HgPd<sub>2</sub>Co in No. 139 was studied in DFT (PBEsol), where its calculated density equals 13.21 g/cc and its electronic density of states at the Fermi level N(E<sub>F</sub>) equals 1.11 per eV per atom.

TlKO<sub>2</sub> in No. 140 was studied in r2SCAN+rVV10, where its calculated density equals 6.87 g/cc, its energy above the convex hull of competing phases equals 182 meV/atom and its cohesion energy equals 3.31 eV/atom.

Sn<sub>2</sub>CaSe<sub>3</sub> in No. 164 was studied in r2SCAN+rVV10, where its calculated density equals 5.29 g/cc and its cohesion energy equals 3.90 eV/atom.

WYSr<sub>2</sub>O<sub>6</sub> in No. 14 was studied in DFT (r2SCAN), where its calculated density equals 6.49 g/cc, its energy above the convex hull of competing phases equals 47 meV/atom and its cohesion energy equals 6.38 eV/atom.

VMn<sub>2</sub>SbO<sub>6</sub> in No. 1 was studied in r2SCAN+U, where its calculated density equals 5.47 g/cc.

Y3Zr7Si8 in P1 was studied in DFT (r2SCAN), where its calculated density equals 5.27 g/cc, its energy above the convex hull of competing phases equals 7 meV/atom, its cohesion energy equals 5.91 eV/atom and its electronic density of states at the Fermi level N(E<sub>F</sub>) equals 0.61 per eV per atom.

Within DFT (r2SCAN), NbVS2 in Pnnm is found to have a calculated density of 5.64 g/cc, an energy above the convex hull of competing phases of 164 meV/atom, a cohesion energy of 5.33 eV/atom and an electronic density of states at the Fermi level N(E<sub>F</sub>) of 0.44 per eV per atom.

Cd<sub>2</sub>YAs in No. 123 was studied in DFT (r2SCAN), where its calculated density equals 6.78 g/cc, its energy above the convex hull of competing phases equals 133 meV/atom, its cohesion energy equals 3.06 eV/atom and its electronic density of states at the Fermi level N(E<sub>F</sub>) equals 0.22 per eV per atom.

BeSiC in No. 63 was studied in DFT (r2SCAN), where its calculated density equals 2.71 g/cc, its energy above the convex hull of competing phases equals 284 meV/atom, its cohesion energy equals 5.32 eV/atom and its electronic density of states at the Fermi level N(E<sub>F</sub>) equals 0.05 per eV per atom.

PbRbBr<sub>3</sub> in No. 2 was studied in r2SCAN+rVV10, where its calculated density equals 4.74 g/cc, its energy above the convex hull of competing phases equals 33 meV/atom and its cohesion energy equals 3.10 eV/atom.

VCl<sub>4</sub> in No. 10 was studied in r2SCAN+rVV10, where its calculated density equals 2.77 g/cc and its cohesion energy equals 3.50 eV/atom.

Within DFT (r2SCAN), MgCaLiSiN<sub>3</sub> in No. 12 is found to have a calculated density of 2.90 g/cc, an energy above the convex hull of competing phases of 3 meV/atom and a cohesion energy of 4.69 eV/atom.

InHgBa in No. 44 was studied in DFT (r2SCAN), where its calculated density equals 7.81 g/cc, its energy above the convex hull of competing phases equals -8 meV/atom, its cohesion energy equals 2.26 eV/atom and its electronic density of states at the Fermi level N(E<sub>F</sub>) equals 0.43 per eV per atom.

Cs<sub>2</sub>PaO<sub>2</sub>F<sub>5</sub> in No. 15 was studied in r2SCAN+rVV10, where its calculated density equals 5.72 g/cc, its energy above the convex hull of competing phases equals 82 meV/atom and its cohesion energy equals 5.09 eV/atom.

Within r2SCAN+rVV10, BiAgCa in No. 194 is found to have a calculated density of 7.40 g/cc, an energy above the convex hull of competing phases of 44 meV/atom, a cohesion energy of 3.25 eV/atom and an electronic density of states at the Fermi level N(E<sub>F</sub>) of 0.04 per eV per atom.

Within DFT (r2SCAN), TaTlF<sub>6</sub> in No. 148 is found to have a calculated density of 5.32 g/cc and a cohesion energy of 5.10 eV/atom.

LiThTl in P63/mmc was studied in DFT (PBE), where its calculated density equals 9.79 g/cc, its energy above the convex hull of competing phases equals 29 meV/atom, its cohesion energy equals 3.44 eV/atom and its electronic density of states at the Fermi level N(E<sub>F</sub>) equals 0.99 per eV per atom.

Within DFT (PBE), LuOTe in I4/mmm is found to have a calculated density of 8.15 g/cc, an energy above the convex hull of competing phases of 103 meV/atom, a cohesion energy of 5.50 eV/atom and an electronic density of states at the Fermi level N(E<sub>F</sub>) of 0.05 per eV per atom.

Sn<sub>2</sub>Ir<sub>2</sub>HfSb in No. 115 was studied in DFT (r2SCAN), where its calculated density equals 12.04 g/cc, its cohesion energy equals 5.60 eV/atom and its electronic density of states at the Fermi level N(E<sub>F</sub>) equals 0.265 per eV per atom.

PdCs<sub>2</sub>I<sub>3</sub>Br<sub>3</sub> in No. 123 was studied in DFT (r2SCAN), where its calculated density equals 4.75 g/cc, its energy above the convex hull of competing phases equals 10 meV/atom and its cohesion energy equals 2.53 eV/atom.

Within DFT (r2SCAN), VNpB<sub>4</sub> in No. 191 is found to have a calculated density of 9.67 g/cc, an energy above the convex hull of competing phases of -12 meV/atom, a cohesion energy of 6.34 eV/atom and an electronic density of states at the Fermi level N(E<sub>F</sub>) of 0.57 per eV per atom.

Fe(BF4)F in C2/c was studied in r2SCAN+U, where its calculated density equals 2.93 g/cc and its energy above the convex hull of competing phases equals -41 meV/atom.

Mg<sub>4</sub>YCa<sub>3</sub> in No. 229 (spin-restricted) was studied in DFT (PBE), where its calculated density equals 2.12 g/cc, its cohesion energy equals 2.07 eV/atom and its electronic density of states at the Fermi level N(E<sub>F</sub>) equals 1.05 per eV per atom.

Within DFT (r2SCAN), Zn<sub>2</sub>Sr<sub>2</sub>NaN<sub>3</sub> in No. 139 is found to have a calculated density of 4.24 g/cc, an energy above the convex hull of competing phases of 40 meV/atom and a cohesion energy of 3.20 eV/atom.

Within DFT (r2SCAN), BiZnLaSb in No. 129 is found to have a calculated density of 8.09 g/cc, a cohesion energy of 3.25 eV/atom and an electronic density of states at the Fermi level N(E<sub>F</sub>) of 0.37 per eV per atom.

Na3PO4 in Pmn21 was studied in DFT (PBE), where its calculated density equals 2.41 g/cc, its energy above the convex hull of competing phases equals -137 meV/atom and its cohesion energy equals 4.57 eV/atom. In the lab, Na3PO4 (P-421c) shows a cohesive energy of 3550.7 kJ/mol, or 4.6 eV per atom (enthalpy of atomisation at 298 K).

Within DFT (PBE), KCd4P3 in P4/mmm is found to have a calculated density of 4.72 g/cc, an energy above the convex hull of competing phases of 45 meV/atom and a cohesion energy of 1.96 eV/atom.

Within DFT (r2SCAN), AgTlP<sub>2</sub>Se<sub>6</sub> in No. 163 is found to have a calculated density of 5.38 g/cc, an energy above the convex hull of competing phases of 12 meV/atom and a cohesion energy of 2.88 eV/atom.

Within DFT (r2SCAN), Pb<sub>3</sub>Tl in No. 221 is found to have a calculated density of 11.15 g/cc, an energy above the convex hull of competing phases of -8 meV/atom and an electronic density of states at the Fermi level N(E<sub>F</sub>) of 0.44 per eV per atom.

white tin (Sn) was studied in DFT (r2SCAN), where its calculated density equals 7.15 g/cc, its cohesion energy equals 3.13 eV/atom and its electronic density of states at the Fermi level N(E<sub>F</sub>) equals 0.44 per eV per atom. Measurements on Sn (I41/amd) find a density of 7.304 g/cm³ (white, 293.15 K) and a cohesive energy of 3.12 eV per atom (heats of formation).

Within r2SCAN+U, NiCsO<sub>2</sub> in No. 15 is found to have a calculated density of 4.56 g/cc.

Within r2SCAN+D4, NO<sub>2</sub> in No. 11 is found to have a calculated density of 1.91 g/cc and an energy above the convex hull of competing phases of 102 meV/atom. Experimentally, NO2 (solid, Im-3) has a density of 1.979 g/cm³ (78 K).